Crystal	Case	Method	Remark	Result
thermal ALD of TiSi2 on Si-terminated C49-TiSi2(021) (axes a < c < b) from TiCl4, then SiH2Cl2	doses: 10 Pa for 2 s then 100 Pa for 10 s, with 5 s purges	a mean-field microkinetic model on rev-vdW-DF2 (worse than guessing on published processes)	this model missed its lab check; saturation is unsure, as dense layers rebuild the surface; no growth of TiSi2; that may be false, as this functional puts deposition too far uphill	net growth per cycle (GPC) of Si at 200 °C 0.00 atoms/nm²; net growth per cycle (GPC) of Ti at 200 °C 0.00 atoms/nm²; net growth per cycle (GPC) of Si at 300 °C 0.0050 atoms/nm²; net growth per cycle (GPC) of Ti at 300 °C 0.00 atoms/nm²; net growth per cycle (GPC) of Si at 400 °C -0.090 atoms/nm²; net growth per cycle (GPC) of Ti at 400 °C -0.045 atoms/nm²
thermal ALD, film: WSi₂, starting surface: tetragonal WSi₂(112), Si-terminated, pulse sequence: WCl₅, SiCl₄, H₂	doses: 10 Pa for 2 s then 100 Pa for 10 s then 100 Pa for 10 s, with 5 s purges	a mean-field microkinetic model on r2SCAN+rVV10//rev-vdW-DF2 (worse than guessing on published processes)	this model missed its lab check; some by-products' volatility is assumed; saturation is unsure, as dense layers rebuild the surface; no growth of WSi2, with solid WCl2 favoured; that may be false, as this functional puts deposition too far uphill; not yet steady	net growth per cycle (GPC) of Si at 100 °C -0.019 atoms/nm²; net growth per cycle (GPC) of W at 100 °C 0.00 atoms/nm²